First-principles data

Cd2SnPbAs2Sb2 [P1] was studied in AM05, where its calculated band gap equals 0.00 eV.
Mo$_2$Nb$_2$CN$_3$ [P3m1, #156] (uniaxial [0001] strain of +1.2%) was studied in r²SCAN+rVV10, where its calculated band gap equals 0.00 eV.
Within HSE06@PBE, an ultrathin sheet of Sb$_4$S$_3$Se$_3$ is found to have a calculated band gap of 1.63 eV.
Within RS-DDH, cesium tetraiodozincate (Cs$_2$ZnI$_4$) [P2$_1$/m, #11] (lattice fixed to that of Cs$_2$CdI$_4$) is found to have a calculated band gap of 5.35 eV.
Within revM11, CdGeIn$_2$O$_5$ [P3m1, #156] is found to have a calculated band gap of 6.10 eV.
Ge$_4$STe$_3$ [R3m, #160] (+1% (0001) biaxial strain) was studied in OFR2 (remark: doubtful: the gap is so narrow that the bands may be crossed or inverted), where its calculated band gap equals 0.12 eV.
aluminum tantalate (AlTaO$_4$) [Cmcm, #63] was studied in QSGW, where its calculated band gap equals 7.02 eV.
Ir$_8$Fe$_3$ [C2/m, #12] (strained +2.25% in shear between [001] and [010]) was studied in PBEsol+DMFT, where its calculated band gap equals 0.00 eV.
Within HSE06 hybrid DFT, AlNF [C2/m, #12] is found to have a calculated band gap of 1.54 eV.
Within HSE06 hybrid DFT, NiRu$_3$ [Imm2, #44] is found to have a calculated band gap of 0.00 eV.
Within GW (G₀W₀@PBEsol), Na2RbAsF6 [Fm-3m] is found to have a calculated band gap of 4.82 eV.
CdPt$_5$Co$_4$ [P4/mmm, #123] (lattice fixed to that of Co$_4$Pt$_5$Zn) was studied in r2SCAN meta-GGA, where its calculated band gap equals 0.00 eV.
HfScNO$_2$ [I2$_1$2$_1$2$_1$, #24] (+1% (001) biaxial strain) was studied in sX-LDA, where its calculated band gap equals 3.14 eV.
Within PBEsol0, TlSc$_3$C [Pm$\bar{3}$m, #221] is found to have a calculated band gap of 0.00 eV.
Rb2NaCoH6 [P-3m1] (+1.2% shear strain between [0001] and [1-100]) was studied in HSE06 hybrid DFT, where its calculated band gap equals 4.18 eV.
Within WC, Al$_2$CS [I$\bar{4}$2d, #122] is found to have a calculated band gap of 1.57 eV.
C$_7$H$_6$ClN$_3$O$_4$S$_2$ [P1, #1] (+1.5% (001) biaxial strain) was studied in r²SCAN+D3(BJ), where its calculated band gap equals 3.70 eV.
CaGeCl$_4$ [C2/m, #12] was studied in HSE06 hybrid DFT, where its calculated band gap equals 3.85 eV.
Rb3TaSe4 [I-43m] was studied in r2SCAN meta-GGA, where its calculated band gap equals 2.45 eV.
Within SOGGA, CaS2C2O6Br6 [R-3] is found to have a calculated band gap of 3.15 eV.
3R-tantalum disulfide (+1% (0001) biaxial strain) was studied in HSE12s, where its calculated band gap equals 0.00 eV.
Zn$_2$Hg$_2$MgTe$_5$ [C222$_1$, #20] was studied in revPBE0, where its calculated band gap equals 1.77 eV.
trigonal O8P2SrTi [P-3m1] was studied in DD-RSH-CAM, where its calculated band gap equals 5.89 eV. As measured, O8P2SrTi (phase not stated) has an optical gap of 3.6 eV (UV absorption edge, UV-Vis absorption).
In5GaAlP7 [R3m] (+2.4% biaxial strain in the (0001) plane) was studied in HSE06 hybrid DFT (remark: doubtful: the k-points may have missed a band edge, or a crossing of bands), where its calculated band gap equals 1.22 eV.